formula; symmetry; case; functional; remark; result
Ti₃MoAl₂(101̄0); P3̄m1, No. 164; film thickness 11.6 Å; DFT (PBEsol); -; DOS near EF (about ±0.2 eV) 0.753 states/eV per atom
W₄Mn; I4/m, No. 87; -; r2SCAN+rVV10; -; "DOS near EF (about ±0.2 eV) 0.719 states/eV per atom; near-EF spin polarization 47.23 %; maximum local spin moment 2.732 μB"
NiAs-type NbS(112̄0); -; film thickness 8.1 Å; DFT (PBEsol); -; DOS near EF (about ±0.2 eV) 0.807 states/eV per atom
ScAuAgGa; -; (110) film, about 9 Å thick; DFT (PBEsol); -; DOS near EF (about ±0.2 eV) 0.532 states/eV per atom
V₄W₅(100); I4/mmm, No. 139; film thickness 9.2 Å; DFT (PBEsol); -; "DOS near EF (about ±0.2 eV) 1.104 states/eV per atom; near-EF spin polarization 28.49 %; maximum local spin moment 1.204 μB"
TiNb₄C₄(001); I4/m, No. 87; film thickness 6.7 Å; HSE12s; doubtful; DOS near EF (about ±0.2 eV) 0.295 states/eV per atom
YRu4P2; P42/mnm; (001) surface, 9.4 Å film; r2SCAN meta-GGA; -; DOS near EF (about ±0.2 eV) 0.978 states/eV per atom
NbRuP; Pnma; (001) surface, 3.6 Å film; r2SCAN meta-GGA; -; DOS near EF (about ±0.2 eV) 0.975 states/eV per atom
Zr₃GeO(100); Cmcm, No. 63; film thickness 5.3 Å; DFT (PBEsol); -; DOS near EF (about ±0.2 eV) 0.624 states/eV per atom
TiWN(110); I4₁md, No. 109; film thickness 8.9 Å; rev-vdW-DF2; -; DOS near EF (about ±0.2 eV) 0.773 states/eV per atom
AlB2-type YB₂(101̄1); -; film thickness 6.8 Å; r2SCAN+D3(BJ); -; DOS near EF (about ±0.2 eV) 0.389 states/eV per atom
Ca₂MgCu₄(101); I4/mcm, No. 140; film thickness 15.0 Å; DFT (PBEsol); -; DOS near EF (about ±0.2 eV) 0.464 states/eV per atom
AuAg₃(001); Cmcm, No. 63; film thickness 4.7 Å; r2SCAN meta-GGA; -; DOS near EF (about ±0.2 eV) 0.264 states/eV per atom
MgCo₄Ge₆(001); I4̄2m, No. 121; film thickness 12.9 Å; r2SCAN meta-GGA; -; DOS near EF (about ±0.2 eV) 0.364 states/eV per atom
IrO₂(101); P4₂/mnm, No. 136; film thickness 7.7 Å; DFT (PBEsol); -; DOS near EF (about ±0.2 eV) 0.581 states/eV per atom
Sc₂TaNbGe₂; -; (001)-oriented slab, roughly 15 angstroms thick; r2SCAN meta-GGA; -; DOS near EF (about ±0.2 eV) 0.817 states/eV per atom
Mn₂Co₂SiGe(112̄0); P6̄m2, No. 187; film thickness 6.0 Å; DFT (PBEsol); -; "DOS near EF (about ±0.2 eV) 0.945 states/eV per atom; near-EF spin polarization -10.21 %; maximum local spin moment 2.655 μB"
bcc V(111); -; film thickness 12.0 Å; HSE12; -; DOS near EF (about ±0.2 eV) 0.905 states/eV per atom
Mg₃Y₃PtPd₂; P6̄2m, No. 189; -; MS-PBEl; -; DOS near EF (about ±0.2 eV) 0.714 states/eV per atom
Ti₅Pt₄Pd(110); P4/mmm, No. 123; film thickness 5.9 Å; DFT (PBEsol); -; DOS near EF (about ±0.2 eV) 1.514 states/eV per atom
ScRhPtIn(100); I4̄m2, No. 119; film thickness 12.8 Å; r2SCAN+D3(BJ)-ATM; -; DOS near EF (about ±0.2 eV) 0.413 states/eV per atom
VTa₂NbC₄; R3̄m, No. 166; -; HSE06 hybrid DFT; -; DOS near EF (about ±0.2 eV) 0.313 states/eV per atom
InGa₄Bi(112̄0); P6/mmm, No. 191; film thickness 4.7 Å; r2SCAN meta-GGA; doubtful; DOS near EF (about ±0.2 eV) 0.396 states/eV per atom
MgCdSSe; P4/mmm; (110) surface, 16.3 Å film; vdW-DF3-opt1; -; DOS near EF (about ±0.2 eV) 0.102 states/eV per atom
LaPdSn₂(100); Cmcm, No. 63; film thickness 9.0 Å; DFT (PBEsol); -; DOS near EF (about ±0.2 eV) 0.554 states/eV per atom
RhCoNiAl₃(112̄0); P3m1, No. 156; film thickness 8.2 Å; DFT (PBEsol); -; "DOS near EF (about ±0.2 eV) 0.438 states/eV per atom; maximum local spin moment 0.000 μB"
Cu₃BiS₄(010); Pmn2₁, No. 31; film thickness 13.0 Å; HSE06 hybrid DFT; -; DOS near EF (about ±0.2 eV) 0.521 states/eV per atom
NiAuSn₃(001); P2₁/c, No. 14; film thickness 8.4 Å; N12; -; DOS near EF (about ±0.2 eV) 0.370 states/eV per atom
In4SbSe3; I4/mmm; (100) surface, 14.7 Å film; r2SCAN meta-GGA; -; DOS near EF (about ±0.2 eV) 0.347 states/eV per atom
BaLa₂Se₃(101̄0); P3̄m1, No. 164; film thickness 7.5 Å; r2SCAN meta-GGA; -; DOS near EF (about ±0.2 eV) 0.917 states/eV per atom
Hf2CuGe; P21/m; -; SCAN+rVV10; -; DOS near EF (about ±0.2 eV) 0.726 states/eV per atom
HfTi₂Al₂(100); P4/mbm, No. 127; film thickness 11.1 Å; r2SCAN meta-GGA; -; DOS near EF (about ±0.2 eV) 1.038 states/eV per atom